DFT results

ordered Zr₀.₅Ti₀.₅Te₂ (C2/m) by PBE+D3(BJ) → mean distance from Zr to its 6 nearest neighbours 2.858 Å, mean distance from Ti to its 6 nearest neighbours 2.783 Å
ordered Hf₀.₂₅Zr₀.₇₅O₂ (C2/m) by DFT (PBEsol) → mean distance from Zr to its 6 nearest neighbours 2.097 Å
ordered SrHf₀.₂₅Zr₀.₂₅Ti₀.₅O₃ (Pmm2) by DFT (PBEsol) → mean distance from Zr to its 6 nearest neighbours 2.053 Å
TiZrN₂O (Cc) by DFT (PBE) → mean distance from Zr to its 6 nearest neighbours 2.203 Å
SnZrHf₂O₈ (Pmmm) by DFT (PBEsol) → mean distance from Zr to its 6 nearest neighbours 2.090 Å
ordered Zr₀.₅Ti₀.₅O₂ (P2/c) by DFT (PBEsol) → mean distance from Zr to its 6 nearest neighbours 2.077 Å
ordered Hf₀.₅Zr₀.₅Sn₀.₅Ge₀.₅O₄ (Pmmm) by DFT (PBEsol) → mean distance from Zr to its 6 nearest neighbours 2.088 Å
Zr₂Hf₂CN₃ (Cmmm) by DFT (PBE) → mean distance from Zr to its 6 nearest neighbours 2.298 Å